| Compound | Symmetry | Method | Optimally tuned short-range exact-exchange fraction [%] | Spread of the WF selected for tuning [Å²] |
|---|---|---|---|---|
| ordered AlAs<sub>0.5</sub>P<sub>0.5</sub> | P-4m2 | an optimally tuned hybrid (PBE-based) | 31.4 | 2.90 |
| HgZnBeTe3 | C2221 | an optimally tuned hybrid (PBE-based) | 31.2 | 4.05 |